Computed values

sinoite (N2OSi2), point defect H(i), charge -1, C1 symmetry
functional: r²SCAN
hydrogen–silicon bond distance in the defect center: 1.525 Å
net integrated spin magnetization: 0 Bohr magnetons

Ni2Si [Pnma]
functional: RPA@PBEsol//rev-vdW-DF2
remark: not checked against measurements; counts from a ferromagnet, for which the RPA is doubtful
E_f: -0.46 eV atom⁻¹
experiment: formation enthalpy = -132 kJ/mol (anti-PbCl2 type, low-temperature form, 298 K)